Simulation summary

the reaction SiHCl2* → SiHCl* + Cl* on Si-terminated NbSi2(10-12) was studied in rev-vdW-DF2, where its d(Si–Cl) at the transition state for the bond being cleaved equals 2.40 angstrom, its absolute value of the transition-state imaginary frequency, frozen slab equals 28 cm⁻¹, its net Bader charge on the adsorbate in the activated complex equals -0.75 e and its ZPE correction to Ea,fwd equals -0.02 eV.
a (100) superlattice of rutile TiO2 and SnO2 (3 and 3 cation planes in turn, stress-free, space group P2) was studied in r²SCAN+rVV10 (remark: not checked against measurements), where its mean bond distance around Ti equals 1.954 angstrom, its minimum Ti bond distance d_min equals 1.872 angstrom, its effective number of neighbours coordinating titanium equals 5.5, its maximum Ti displacement from the ideal position equals 0.19 angstrom, its mean bond distance around Sn equals 2.046 angstrom and its minimum Sn bond distance d_min equals 2.034 angstrom.
Within r²SCAN+rVV10//rev-vdW-DF2, CHCC* → CH* + C2* on Si-terminated TaSi₂(101̄2) (remark: not checked against measurements; the surface itself rearranges) is found to have a ΔE_rxn (species adsorbed separately) of 0.45 eV.
A Cl atom (bonded to 3 Ru of the surface) of the adsorbed product of the step HfCl4 → HfCl3* + Cl* on O(2×2)/Ru(0001) surface with hcp-site O at 1/4 ML coverage (θ = 0.99 nm⁻²) was studied in r²SCAN ΔSCF on r²SCAN+rVV10 geometries (remark: not checked against measurements; the product may have lower forms), where its Cl 2p3/2 binding energy shift relative to Cl bonded to Hf in gas-phase HfCl₄ (work function of the adsorbate-free surface added) equals -2.45 eV, its initial-state contribution to the Cl 2p3/2 core-level shift relative to Cl bonded to Hf in gas-phase HfCl₄, with the work function of the adsorbate-free surface added equals 0.70 eV and its final-state component ΔE_final of the Cl 2p3/2 shift from Cl bonded to Hf in HfCl₄ gas, after addition of the work function of the surface without adsorbate equals -3.15 eV.
the complexation reaction [TaO(C₂H₄NO₂)(OH)₂(H₂O)] + C₂H₅NO₂ ⇌ [TaO(C₂H₄NO₂)₂(OH)(H₂O)] + H₂O in aqueous medium (ligand, in any protonation state: glycinate) was studied in ωB97M-V/SMD//B3LYP-D4 with 12 explicit outer waters plus a DLPNO-CCSD(T) correction found without them (remark: not checked against measurements, and ωB97M-V/SMD's mean absolute error on binding constants is 1.8 log units), where its logarithmic equilibrium constant log K at 25 °C equals 0.3.
A surface O atom (bonded to Ir, and to C of the adsorbate; 0.8 Å above the adsorbate-free surface's top heavy atom) beside intact adsorbed pyrrole on Ir(111) with one fcc-bound O atom per four top-layer Ir atoms (2×2 periodicity) (θ = 0.98 nm⁻²) was studied in r²SCAN on r²SCAN+rVV10 geometries (remark: a bond of the surface opens), where its Bader effective charge of oxygen in the ground state equals -1.08 e and its QTAIM charge of O in the presence of the core hole, including the hole's charge equals -0.69 e.
Within r²SCAN+rVV10, ZrO₂:Cd (Pca2₁, 6.25% cation-site substitution, 3.12% of O sites vacant for charge balance) (cell and ions relaxed to zero stress, single Zr₃₀Cd₂O₆₂ SQS cell, single-domain state, 1 along the long axis, 3 along P measured from the fluorite phase) (remark: not checked against measurements) is found to have an elastic stiffness coefficient c44 (Voigt notation) of 76 GPa, an elastic stiffness coefficient c55 (Voigt notation) of 75 GPa and an elastic stiffness coefficient c66 (Voigt notation) of 104 GPa.
Interstitial Al in wurtzite AlN [P63mc] (charge 0, spin 1/2, about Cs symmetry, nucleus: Al with 3 N at 1.89 to 1.94 Å and 1 Al at 2.30 Å, with the most spin) was studied in HSE06 hybrid DFT (remark: the isotropic part lacks core polarization), where its a_iso(²⁷Al) equals 155 MHz and its ²⁷Al anisotropic hyperfine constant b (A∥ = a + 2b) equals 14.7 MHz.